DFT results

Compound  Symmetry  Functional  Theoretical E_gap with SO coupling [eV]
orthorhombic AgSn3Se4  Cmmm  r2SCAN+rVV10  0.00